Simulation summary

r2SCAN+rVV10 gives WSe3 in Cmcm a density of 7.118 g/cm³, a mean distance to the nearest neighbour of 2.382 Å, a lattice constant a of 4.815 Å, a lattice constant c of 4.899 Å and a mean distance from W to its 5 nearest neighbours of 2.462 Å.
HSE predicts that GaAlTe5 in I-4 has a density of 5.349 g/cm³, a mean distance to the nearest neighbour of 2.697 Å, a lattice constant a of 8.126 Å, a lattice constant c of 6.907 Å, a mean distance from Ga to its 4 nearest neighbours of 2.647 Å and a mean distance from Al to its 4 nearest neighbours of 2.644 Å.
r²SCAN predicts that AlSc3Ba6O12 in Amm2 has a density of 5.462 g/cm³, a mean distance to the nearest neighbour of 2.172 Å, a lattice constant a of 5.770 Å, a lattice constant b of 5.771 Å, a lattice constant c of 21.51 Å and a mean distance from Al to its 5 nearest neighbours of 1.938 Å.
r²SCAN gives In4PN3 in P63mc a density of 6.207 g/cm³, a mean distance to the nearest neighbour of 2.223 Å, a lattice constant a of 7.395 Å, a lattice constant c of 6.014 Å, a mean distance from N to its 4 nearest neighbours of 2.196 Å and a mean distance from P to its 4 nearest neighbours of 2.486 Å.